Computed values

With r²SCAN, we obtain for orthorhombic ScOsSi (scandium osmium silicide) in Pnma, no. 62 a theoretical E_gap of 0.00 eV. Calculations on monoclinic IrTeI in P2_1/m, no. 11 with HSE06 yield a theoretical E_gap of 1.42 eV. With r²SCAN, we obtain for orthorhombic intermetallic Sr5PtCdTl in Ima2, no. 46 a theoretical E_gap of 0.00 eV. With r2SCAN+D4, we obtain for orthorhombic POI3 in Pnma, no. 62 a theoretical E_gap of 1.93 eV.